Formula	Space group	Functional	Remark	Orbital part of the moment on the most strongly magnetic element [Bohr magnetons]
Cr<sub>2</sub>Pd<sub>3</sub>Pt<sub>3</sub>	Fmmm	r²SCAN	doubtful: a label or description may not fit the structure that was computed	0.080
bcc Fe	Im-3m	DFT-LDA	-	0.044